Ba4O19Ta6 in No. 197 by r2SCAN → magnetic moment per atom 0.0 μB/atom
AgCdInP2S2Si in No. 113 by r2SCAN → magnetic moment per atom 0.0 μB/atom